Calculated properties

| crystal | symmetry | case | functional | remark | result | experiment |
|---|---|---|---|---|---|---|
| Sn2GeSi | I-42d | - | r2SCAN | - | lattice constant a 6.069 Å; lattice constant c 12.14 Å; density 5.023 g/cm³; mean distance to the nearest neighbour 2.618 Å | - |
| triclinic ordered Zn0.75Cd0.25SiAs1.5Sb0.5 | P1 | - | r2SCAN | - | formation energy -0.17 eV per atom | - |
| cubic cesium hexafluorovanadate(V) | F-43m | - | r2SCAN | doubtful | volume 22.3 Å³ per atom | - |
| NaBe4As2P | C2/m | - | SevenNet-0 (machine-learned potential) | - | shear modulus (Hill average) 23.64 GPa; Young's modulus (Hill average) 62.12 GPa; Poisson's ratio (Hill average) 0.314; longitudinal speed of sound in a polycrystal 5.155 km/s; transverse speed of sound in a polycrystal 2.684 km/s; elastic Debye temperature 361.2 K | - |
| tetragonal lithium | I4/mmm | - | PET-MAD-S 1.6 (machine-learned potential) | - | shear modulus (Hill average) 8.19 GPa; Young's modulus (Hill average) 20.51 GPa; elastic constant C11 29.04 GPa; elastic constant C12 0.47 GPa; elastic constant C13 11.46 GPa; elastic constant C33 19.54 GPa | Li (bcc, Im-3m): Young's modulus 11.5 GPa; Li (β (bcc, A2), Im-3m): shear modulus 4.2 GPa |
| monoclinic Co2Zr2Sc3 | C2/m | - | PBEsol | - | formation energy -0.24 eV per atom | - |
| tetragonal ZnRu3Si2 | P4/mmm | at 12 GPa | PET-OMat-S (machine-learned potential) | - | volume 12.4 Å³ per atom | - |
| triclinic Ni2Cu4Pt | P-1 | - | r2SCAN | - | volume 11.8 Å³ per atom | - |
| monoclinic ordered Cd0.8Mg0.2S0.2Te0.8 | Cm | - | r2SCAN | - | volume 32.6 Å³ per atom | - |
| tetragonal Al3CuPr | I4mm | on the lattice of PrAgAl3 | PBEsol | - | mean distance to the nearest neighbour 2.618 Å; mean distance from the Cu site to its 5 nearest neighbours 2.493 Å | - |
| monoclinic CuSc2C2 | C2/m | -3% uniaxial strain along [001] | r2SCAN | - | density of states within about 0.2 eV of the Fermi level 0.326 states/eV per atom; energy relative to the unstrained cell 3.491 meV/atom; uniaxial stress, positive in tension -2.534 GPa | - |
| trigonal ZnLuCsF6 | P312 | - | PBEsol | - | calculated smallest direct gap 5.224 eV | - |